Computed values

Within r2SCAN+U, MoSrSbO6 (P-31c) is found to have a calculated VBM–CBM gap of 1.57 eV.